formula, space group, system, functional, remark, result
ordered SnS₀.₅Te₀.₂₅Se₀.₂₅, Pm, -, optB88-vdW, -, hole mass (harmonic mean over directions) 0.608 m_e
Mn₆PtAl₂, P-62m, -, PET-OMat-S (machine-learned potential), -, elastic constant C44 20.44 GPa; Poisson's ratio (Hill average) 0.195; longitudinal speed of sound in a polycrystal 3.596 km/s; transverse speed of sound in a polycrystal 2.214 km/s; elastic Debye temperature 307.1 K
Ni₃Cu₃Al₂, R-3m, at the lattice parameters of Ni₃Cu₃Sn₂, DFT (PBEsol), -, density of states within about 0.2 eV of the Fermi level 0.582 states/eV per atom
ordered Ga₀.₅Al₀.₅, C2/m, "(001) biaxial strain, ε = +2%", DFT (PBEsol), "doubtful: the k-mesh, or the interpolation on it, may be too coarse", density of states within about 0.2 eV of the Fermi level 0.385 states/eV per atom